Computed values

## Ru2GaAl (P4/mmm)
r2SCAN results
remark: metallic, and in good metals electrons carry most of the heat
electronic thermal conductivity LσT at 300 K (Wiedemann–Franz): 84 W/m-K
bulk modulus divided by modulus of rigidity: 2.01
speed of longitudinal sound waves: 6.36 km/s
S-wave velocity V_S: 3.48 km/s
Debye-averaged speed of sound: 3.88 km/s
Debye temperature θ_D: 487 K
κ_L,min: 1.3 W/m-K

## C4H17B11 (P2_1/m)
r2SCAN+rVV10 results
average Bader charge of C: -0.50 e
average Bader charge of H: -0.36 e
average Bader charge of B: 0.74 e

## Sr2NbVO6 (I4/m)
r2SCAN+U results
slope of E_g versus pressure: -15.6 meV/GPa
computed band gap volume deformation potential: 2.66 eV
computed direct band gap deformation potential ∂E_g,dir/∂ln V: 2.01 eV
volume scaling exponent of the magnetic moment: 0.37
bulk modulus B: 170 GPa

## AgNi2S3 (P-3m1)
r2SCAN results
Ag 4d partial density of states at the Fermi level per eV per Ag atom: 0.020
Ni 3d partial density of states at the Fermi level per eV per Ni atom: 0.055
S 3p partial density of states at the Fermi level per eV per S atom: 0.043